Calculated properties

| formula | symmetry | case | theory | remark | result |
|---|---|---|---|---|---|
| trigonal ordered CdS0.375Te0.625 | No. 156 | uniaxial [0001] strain of +2% | Stillinger-Weber (force field) | - | strain energy per atom 2.754 meV atom⁻¹; σ_uniaxial (tensile > 0) 1.456 GPa |
| monoclinic YScNb2O8 | No. 3 | (001) biaxial strain, ε_∥ = +1.5%, ε_⊥ = 0 | MACE-MPA-0 (machine-learned potential) | - | strain energy per atom 5.389 meV atom⁻¹; mean in-plane normal stress in the tension-positive convention 4.442 GPa |
| rhombohedral NaBiO2 | No. 166 | +3% equibiaxial strain in (10-10) | PBE | - | strain energy per atom 9.816 meV atom⁻¹; mean in-plane normal stress in the tension-positive convention 3.390 GPa |
| MnFeCo3Ni3 | P-4m2 | +3.6% biaxial strain in the (001) plane, other dimensions held | MEAM (force field) | - | strain energy per atom 35.40 meV atom⁻¹; mean in-plane normal stress in the tension-positive convention 12.75 GPa |
| Au3InSn4 | P-3m1 | -1.5% biaxial strain in the (11-20) plane | PET-MAD-S 1.6 (machine-learned potential) | - | strain energy per atom 1.936 meV atom⁻¹; mean in-plane normal stress in the tension-positive convention -0.878 GPa |
| rhombohedral ordered In0.75Al0.25Sb | No. 160 | +1.5% equibiaxial strain in (0001) | PET-OMat-S (machine-learned potential) | - | strain energy per atom 4.129 meV atom⁻¹; mean in-plane normal stress in the tension-positive convention 1.245 GPa |
| orthorhombic Fe2PtNi5 | No. 47 | -3.6% equibiaxial strain in (100) | EAM (force field) | - | strain energy per atom 17.75 meV atom⁻¹; mean in-plane normal stress in the tension-positive convention -7.755 GPa |
| cubic NaSbF6 | No. 225 | uniaxial [110] strain of -0.8% | PBEsol | - | strain energy per atom 0.058 meV atom⁻¹; σ_uniaxial (tensile > 0) -0.109 GPa |
| PbSnGeTe4 | - | two-dimensional structure, biaxial strain ε_∥ = +1.6% | PET-OMat-S (machine-learned potential) | - | strain energy per atom 2.189 meV atom⁻¹; mean normal membrane stress (tension positive) 0.902 N/m |
| monoclinic LiAg3Cl4 | No. 12 | +3% equibiaxial strain in (001) | PET-MAD-S 1.6 (machine-learned potential) | - | strain energy per atom 5.553 meV atom⁻¹; mean in-plane normal stress in the tension-positive convention 1.393 GPa |
| rock-salt TaC | - | uniaxial [111] strain of -1.5% | PBE | doubtful: it includes the strain energy of another functional's geometry | strain energy per atom 6.572 meV atom⁻¹ |
| orthorhombic Si3GeSn2 | No. 44 | -1% equibiaxial strain in (001) | GFN1-xTB (tight binding) | - | strain energy per atom 1.665 meV atom⁻¹; mean in-plane normal stress in the tension-positive convention -0.853 GPa |